Simulation summary

[RPBE] isolated Mo adatom on Co(0001) whose top layer contains Zr at a fraction of 1/4 (remark: not checked against measurements; a lower route may have been missed; functionals disagree on its spin; the added element's arrangement is assumed): Ed (hopping, easiest direction) = 1.060 eV